| compound | symmetry | system | theory | theoretical gap between filled and empty levels [eV] |
|---|---|---|---|---|
| triclinic Ga<sub>2</sub>PSb | P1, No. 1 | neutral gallium self-interstitial (Ga<sub>i</sub>), supercell size: 24 atoms | LDA | 0.000 |
| rutile stannic oxide | - | tin-site gold (Au<sub>Sn</sub>), 1 out of 8 | PBEsol | 0.000 |